Task: estimate the SevenNet-0 (machine-learned potential) result for Sc2AlN3 (P-3m1) (remark: without LO-TO splitting).
Answer: ω_max(Γ) 747 cm⁻¹

Q: What does WC give for hexagonal AlSn2N (P6_3/mmc) (remark: doubtful: the k-mesh, or the interpolation on it, may be too coarse)?
A: The electronic density of states near the Fermi level (within about 0.2 eV) is 0.425 states/eV per atom.

Q: What does PBEsol give for trigonal SnSi5 (P3m1) (using the GeSi5 cell parameters)?
A: The electronic density of states near the Fermi level (within about 0.2 eV) is 0.116 states/eV per atom, the GH is 41.75 GPa, the isotropic Young's modulus in the Voigt–Reuss–Hill (VRH) scheme is 111.1 GPa, the elastic stiffness coefficient c11 is 164.6 GPa, the elastic stiffness coefficient c12 is 90.90 GPa and the elastic stiffness coefficient c13 is 69.40 GPa.

Q: What does PBE give for trigonal Lu2ScZn9 (P-3m1)?
A: The volume per atom is 18.0 A^3/atom.

Task: estimate the HSE06@PBE result for In2HfSiO7 (Cm) (on the lattice of In2GeSiO7).
Answer: theoretical bandgap 4.37 eV

Task: estimate the HSE06@PBE result for monoclinic Zn2GaAl3O8 (Cm) ([001] axis strained uniaxially by -3%).
Answer: theoretical bandgap 4.02 eV

Q: What does PET-OMat-S (machine-learned potential) give for In4Ga3PAs6 (R3m) (-1.5% uniaxial strain along [0001])?
A: The strain energy Es is 1.828 meV atom⁻¹ and the uniaxial normal stress (compression negative) is -1.452 GPa.

Task: estimate the PBEsol result for tetragonal RbNaCuBr4 (I-4m2).
Answer: cell parameter a 7.439 Å, c 8.950 Å, ρ 3.296 g/cm³ and mean nearest-neighbour distance 2.616 Å

Q: What does PBEsol give for monoclinic ScGa3O6 (Cm)?
A: The ρ is 5.205 g/cm³, the mean nearest-neighbour distance is 1.879 Å, the cell parameter a is 12.54 Å, the b lattice parameter is 3.109 Å, the c is 5.885 Å and the interaxial angle β in the conventional cell is 103.2 deg.

Task: estimate the r2SCAN result for Sn2GeSeTe2 (P-3m1) (remark: doubtful: it includes the strain energy of another functional's geometry).
Answer: heat of formation -0.20 eV atom⁻¹

Q: What does PBE give for orthorhombic CrAgSi (Pnma)?
A: The net magnetization is 0.99 μB per atom.

Task: estimate the LAK result for an isolated sheet of SnGeSe2 (+2.4% in-plane biaxial strain) (remark: doubtful).
Answer: electron affinity χ 3.49 eV